{"formula": "amorphous SiO2 with an OH coverage of 4.1 nm⁻²", "case": "etch step (*O)2SiF(OH) + HF(g) + HF(g) → (*O)SiF2(OH) + *OH + HF(g) (HF breaking the Si-O back bond, with a second HF as the proton's relay), reactant-state bonds at one Si centre: r(Si–F) = 1.59 Å, r(Si–O) = 1.59/1.61/1.63 Å, cell area = 1.45 nm²", "xc": "ωB97M-V//r²SCAN+rVV10 with a CCSD(T) cluster correction", "remark": "not checked against measurements; one patch of a glass that a learned potential made; one site of one small amorphous model; the reference surface relaxed to a lower form; the surface is metastable, as it has a lower form", "combined adsorption energy of the two reactant molecules before reaction (negative = exothermic) [eV]": -1.06, "ΔE_r from isolated reactants to desorbed products [eV]": -0.27, "energy change from the separated reactants to the products as adsorbed, desorption not included [eV]": -0.91}